First-principles data

HSE06-D3(BJ) run on (101)-oriented alpha-cristobalite SiO2 with 4.9 Q3 Si-OH surface sites per nm², band of the Si-O stretch of O bonded to Hf and Si (mixed with the Hf-O stretch of O bonded to Hf and Si; one mode per cell) at the reacting site after the step O-HfCl3* + H2Se → O-HfCl2(SeH)* + HCl (earlier: HfCl4 binds at O-H and loses Cl as HCl), slab model with a cell area of 1.6 nm² (remark: not checked against measurements; the product may have lower forms) finished: IIR per cell (E ⊥ surface) = 330 km/mol
DD-PBE0 on r2SCAN geometries run on extra Rh atom in OSG (SiCOH) in which one quarter of the bridges are CH2, EF − E_VBM = Eg/2 (remark: not checked against measurements; the glass is a bond-switching model) finished: thermodynamically stable charge state = 0.00 e
r2SCAN ΔSCF on r2SCAN+rVV10 geometries run on aminated monoclinic HfO2(001), with 3.8 bridging NH2 and 3.8 bridging OH per nm², surface Hf atom (bonded to 6 O, and to O of the adsorbate; 1.6 Å below the adsorbate-free surface's top heavy atom) beside reacted CoCp(CO)2 (turned into C7H7CoNO2 (with NH2 from the slab, on Hf)), coverage 0.95 per nm² (remark: its lab check passed, but had no case like this; the surface is metastable, as it has a lower form; other products may be lower; less sure for a transition metal in a compound) finished: initial-state contribution to the Hf 4f7/2 core-level shift relative to the substrate peak = -0.03 eV
G0W0@ωB97X-D3(BJ)//ωB97X-D3(BJ) run on gaseous ClCO, name: chloroformyl radical (remark: not checked against measurements) finished: BE of occupied level 7 (levels counted from the highest, degeneracies grouped) = 17.6 eV, BE of occupied level 8 (levels counted from the highest, degeneracies grouped) = 19.2 eV, BE of occupied level 9 (levels counted from the highest, degeneracies grouped) = 19.8 eV, BE of occupied level 10 (levels counted from the highest, degeneracies grouped) = 26.9 eV, BE of occupied level 11 (levels counted from the highest, degeneracies grouped) = 35.1 eV
binary-encounter-Bethe (BEB) theory on G0W0 levels//ωB97X-D3(BJ) run on gaseous Nb(OEt)2, name: diethoxoniobium (remark: not checked against measurements) finished: electron collisional ionisation rate coefficient in a Maxwellian plasma with kT_e = 2 eV = 1.6e-15 m³/s, electron collisional ionisation rate coefficient in a Maxwellian plasma with kT_e = 3 eV = 8.3e-15 m³/s, electron collisional ionisation rate coefficient in a Maxwellian plasma with kT_e = 5 eV = 4e-14 m³/s, electron collisional ionisation rate coefficient in a Maxwellian plasma with kT_e = 10 eV = 1.7e-13 m³/s
r2SCAN run on TiSi2 [Fddd], Y migration by the vacancy mechanism, on Ti's site, paired with a vacancy of Ti, axes a < b < c finished: QTAIM (Bader) net atomic charge of Y at the saddle point = 1.42 e, μ(Y) at the transition state = 0 μ_B, relaxation volume at the saddle point = 24.9 Å³, shortest Y-Si interatomic distance at the saddle point = 2.69 Å, shortest Y-Ti interatomic distance at the saddle point = 3.17 Å
HSE06 on r2SCAN geometries run on amorphous indium gallium oxide with an atomic In:Ga ratio of 2:1, O atom (bonded to 2 In and 2 Ga; to 1 In and 2 Ga without the defect; 3.25 Å from the defect) at an O vacancy holding one H (charge -1; as H on metal; the missing O was bonded to 2 In and 1 Ga; nearest metals Ga at 1.6 Å, In at 1.9 Å, In at 2.4 Å, In at 3.1 Å and Ga at 3.1 Å) (remark: such values missed their lab check; a learned potential made the glass; metals trap two of the electrons, and in HSE06 such forms are almost never as stable as charge +1) finished: nuclear quadrupole coupling constant C_Q of ¹⁷O = 2.37 MHz
harmonic transition-state theory on optB88-vdW//rev-vdW-DF2 run on reaction MoH2(EtCp)2* → MoH2(cyclo[C(CH2CH2)CHCHCHCH])(EtCp)* + H* on Mo(110) precovered with 9.1 CO per nm², periodic surface cell of 1.75 square nanometres (remark: the same calculation in rev-vdW-DF2 missed its lab check on clean surfaces' barriers; an adsorbate's ring lies on the surface, and has nearly left its metal; an adsorbed state may be short-lived; the barrier may be far too high, as the path may not begin at the reactant's lowest pose; may be too fast, as any rise to the separated fragments isn't counted) finished: log10 of the forward rate coefficient in s⁻¹ at 200 °C = -14.5, log10 of the forward rate coefficient in s⁻¹ at 300 °C = -9.8, log10 of the forward rate coefficient in s⁻¹ at 400 °C = -6.6
HSE06 ΔSCF on r2SCAN+rVV10 geometries run on bare hexagonal La2O3(0001), N atom (bonded to H and 2 Si, and to La of the surface) of intact adsorbed SiMe3(NHSiMe3), coverage 0.83 per nm² (remark: its lab check passed, but had no case like this; a little less sure, as it converged slowly) finished: binding energy Eb of the nitrogen 1s level with respect to the vacuum level of the surface without adsorbates (calibrated to one measured line) = 402.76 eV
PBEsol run on LaAl2 [#227], antisite mixing between the sublattices, long-range order parameter S = 0.76, with 1 fully ordered and 0 fully disordered (remark: from only two cells; the lattice partly rebuilt itself on relaxing) finished: RMS atomic displacement from lattice sites = 0.44 Å, maximum principal strain of any cell against the equal-volume ideal crystal, uncertainty up to 2 percentage points = 1.4 %
DD-PBE0 on HSE06 geometries run on wurtzite AlN [P63mc], Ti on Al's site next to Zn on Al's site, charge -1, spin 1/2, about Cs symmetry, nucleus: Ti with 4 N at 1.90 to 2.10 Å, part of the defect and with the most spin (remark: transition-metal guests' couplings missed their lab check; the orbital term is left out, and may be large) finished: ⁴⁷Ti anisotropic hyperfine coupling b (A∥ = a + 2b) = 15.9 MHz
RPBE//rev-vdW-DF2 run on atomic H adsorbed on Al/Sc-terminated Al3Sc(111) precovered with 6.9 Sc per nm², 1.16 nm² cell (remark: the same calculation in rev-vdW-DF2 missed its lab check on clean surfaces; the program warned about an electronic state) finished: E_f [reference species: H2(g)] = -0.98 eV, adsorption energy relative to that on the clean surface (positive = destabilized) = -0.68 eV
r2SCAN+rVV10 run on Si(110) with a monolayer of F (one on each outermost Si atom), etch step H(g) → H (on the site's own Si), with none of the surface's bonds parted (the first reaction of H• near the Si-Si chain bond of (*Si)(*SiF)2SiF), lateral cell size: 1.25 nm² (remark: its k-points omit Γ, so the gap may be too wide) finished: vacuum-referenced highest occupied eigenvalue of the slab prior to the step = -7.01 eV, position of the slab's lowest empty level prior to reaction, with the vacuum level set to zero = -5.02 eV
r2SCAN+rVV10 run on non-crystalline silicon oxycarbide containing 9 atom % C but no H (simulation cell Si42C10O64), reaction Si-C + CH3OH → Si-OCH3 + H-C of one molecule with one Si-C bond, attack at Si with 2 O and 2 C nearest neighbors, breaking a typical 1.93 Å bond to C, which has 4 Si neighbors and bond angles of 109°, 113° and 117° with that bond (remark: barely checked against measurements; the glass is a bond-switching model; other bonds change too; probably about 0.2 eV too low, to judge by coupled cluster on molecules; includes the molecule's move from another atom, where it may react more easily) finished: activation energy relative to the molecule's lowest-energy state next to the bond = 4.02 eV
TASK run on an O vacancy with added NH near the interface of monoclinic HfO2(001) on amorphous SiO2, 0.7 Å into the monoclinic HfO2 from interface 1 (remark: one site in one model; the same calculation in HSE06 missed its lab check) finished: ε(+2/0) − E_VBM (monoclinic HfO2) = 1.49 eV
HSE06 ΔSCF on r2SCAN+rVV10 geometries run on clean (100) surface of MgO, C atom (in a molecule with no bond to the surface; bonded to H, 2 C and Hf; one of 5 alike) of intact adsorbed HfCp(NMe2)3, adsorbate coverage of 0.71 per nm² (remark: its lab check passed, but had no case like this) finished: binding energy Eb of the carbon 1s level with respect to the vacuum level of the surface without adsorbates (calibrated to one measured line) = 290.06 eV
BEEF-vdW on rev-vdW-DF2 geometries run on bare Pt(111), ordered monolayer of the carboxylic acid C5H10O2 (R-COOH → RCOO* + ½ H2, R = butyl), 5 molecules per nm², 1 per cell (remark: not checked against measurements) finished: grafting energy per molecule from the vapour onto the ungrafted surface (favourable when negative) = -0.14 eV, substrate work function before coating = 5.92 eV
DD-r2SCAN run on 4H-carborundum, vacancy on the C sublattice adjacent to vanadium substituting for Si, on the hexagonal site of C and the quasi-cubic site of Si, magnetic moment 0 μB at charge -1 and 1 μB at charge -2, metastable configuration at charge -1 (remark: may be a broken-symmetry spin state; such values missed their lab check) finished: FWHM at 0 K of the luminescence from electron capture by a centre of charge -1 = 0.38 eV, spectral width of the emission at T = 0 K (h⁺ capture, initial q = -2) = 0.38 eV
RPBE//rev-vdW-DF2 run on reaction of adsorbed cyclo[C(CHCH2)CH(O)CHCHCH] with adsorbed O to adsorbed cyclo[C(CHCH)CH(O)CHCHCH] and OH on Rh(100) finished: activation barrier with respect to the separately adsorbed reactants = 1.53 eV
r2SCAN+rVV10 run on polar orthorhombic (Pca21) ZrO2 with Ce on 6.25% of the cation sites, (001) film at +3% biaxial strain, one quasi-random Zr30Ce2O64 cell finished: mean in-plane stress (tensile positive) = 10.5 GPa
r2SCAN run on gallium monoarsenide (GaAs), Mg_{Ga}-B_{Ga}, charge -1, Cs symmetry, local vibrational mode: the 6th highest of 6 finished: ²⁴Mg → ²⁶Mg isotope shift of the harmonic frequency (defect Mg atom substituted) = -8.9 cm^-1
r2SCAN run on hafnium disilicide (HfSi2) [#63], free-standing [001] nanowire (d = 0.82 nm), Hf4Si8 per period, 12 atoms in total (remark: this method missed its lab check on elements' work functions; magnetic here, unlike the bulk, perhaps spuriously) finished: work function Φ = 4.14 eV
PBEsol with a finer k-mesh on r2SCAN+rVV10 geometries run on (001)-oriented polar orthorhombic HfO2 (space group Pca2_1) between short-circuited (110)-oriented tungsten electrodes, 8 cation planes thick, bcc W strained to fit the film, abrupt single-domain model, polarization counted from cubic fluorite, with 1 O removed for each outermost cation at its top interface, at the top electrode (remark: the same calculation in r2SCAN+rVV10 missed its lab check; includes any change in the interface's bonding) finished: switching-induced shift of the electron injection barrier (P away from minus toward the electrode) = 0.88 eV
HSE06 run on oxygen vacancy in amorphous mixed In–Si oxide, metal ratio In:Si = 14:1, EF = EC, 19 sampled sites capable of trapping electrons (remark: a learned potential made the glass; not checked against measurements) finished: proportion of sites with a stable charge of +2 = 95 %, proportion of sites with a stable charge of 0 = 5 %
r2SCAN run on Al segregant at the N-terminated Mo(110)/WC-type TaN(0001) coincidence interface, minimum-energy site, areal solute density 1/1.05 nm⁻², commensurate 15:14 surface cells, θ = 0.4°, ε(TaN) = 1.4%, -0.7% (remark: an idealized interface, with no sites tried inside the TaN) finished: nearest Mo neighbour distance from the Al solute = 2.69 Å, q_Bader of the Al solute = 1.04 e, Hirshfeld magnetic moment of the Al solute = 0.00 μ_B, Voronoi volume of the Al solute = 16.2 Å³
r2SCAN run on amorphous indium gallium oxide with an atomic In:Ga ratio of 1:1, O atom (bonded to 1 In and 2 Ga; 2.52 Å from the defect) at an O vacancy (charge +2; the missing O was bonded to 1 In and 2 Ga; nearest metals Ga at 2.2 Å, Ga at 2.3 Å, In at 2.5 Å, Ga at 2.8 Å and Ga at 3.6 Å) (remark: such values missed their lab check; a learned potential made the glass) finished: nuclear quadrupole coupling constant C_Q of ¹⁷O = 6.57 MHz, η (EFG) = 0.61
transition-state theory with Eckart tunneling on PW6B95-D3(BJ)//ωB97X-D3(BJ) run on Co(tmeda)Cl2 + NH2 → Co(CH3N(CH2)CH2CH2N(CH3)CH3)Cl2 + NH3 in the gas phase, tmeda: tetramethylethylenediamine (remark: not checked against measurements) finished: log10 of the high-pressure-limit rate constant (cm³ molecule⁻¹ s⁻¹) at 100 °C = -20.9, log10 of the high-pressure-limit rate constant (cm³ molecule⁻¹ s⁻¹) at 200 °C = -19.9, log10 of the high-pressure-limit rate constant (cm³ molecule⁻¹ s⁻¹) at 300 °C = -19.1, log10 of the high-pressure-limit rate constant (cm³ molecule⁻¹ s⁻¹) at 400 °C = -18.5
HSE06 on r2SCAN geometries run on low-density amorphous InGaZnO4 (4.75 g/cm³), In atom (bonded to 3 O and 1 H; to 4 O without the defect; 1.87 Å from the defect) at an O vacancy with one H 4.3 Å away (charge +1; as H on metal; the missing O was bonded to 2 In and 1 Ga; the metals nearest to the vacant site are Ga at 1.9 Å, In at 2.4 Å, In at 2.9 Å, Zn at 3.3 Å and Zn at 4.0 Å) (remark: such values missed their lab check, which had only other elements; a learned potential made the glass) finished: indium-115 quadrupolar coupling C_Q = 345 MHz
optB86b-vdW on r2SCAN geometries run on TiC [Fm-3m], Cr on Ti's site (remark: not checked against measurements) finished: dissolution energy of Cr with elemental bulk Cr and Ti as reference states = 2.15 eV
r2SCAN+rVV10 run on Sb cluster of 2 atoms on β-Si3N4(10-10) carrying 4.5 NH2/nm² and 4.5 NH/nm², energetically best arrangement flat on the substrate (remark: may include a change of the surface itself) finished: shortest intracluster Sb–Sb distance = 2.54 Å, min. distance to a surface nitrogen atom = 2.44 Å, Σq_Bader over the cluster atoms = -0.07 e, μ_spin(cluster), Hirshfeld = 0.0 μ_B, adhesion energy from a single-point free-cluster reference at the supported geometry (positive if bound) = 0.82 eV
ωB97M-V/SMD//B3LYP-D4 run on fourth intermediate in the aqueous cleavage of the Si-H bond of SiH2(NH2)-H (a cluster model of hydrogen-rich nitride or polysilazane) by F⁻, 3 further explicit waters, etchant at 1 mol/L, associative path; at this point: with the bond broken and a new group on the center finished: intrinsic atomic orbital partial charge on the central silicon atom = 1.39 e, net atomic charge of the leaving H from IAO population analysis = -0.56 e
r2SCAN+rVV10 run on initially bare Ag(111), after adsorbing 1.2 O per nm², 0.86 nm² cell finished: mean Bader charge before modification of surface Ag bonded to 1 O of the added atoms = -0.02 e, avg. Bader partial charge, surface Ag carrying 1 added O, after modification = 0.21 e, dbb(Ag–Ag), mean over intact back bonds, before modification, surface Ag bonded to 1 added O = 2.881 Å, dbb(Ag–Ag), mean over intact back bonds, after modification, surface Ag bonded to 1 added O = 2.923 Å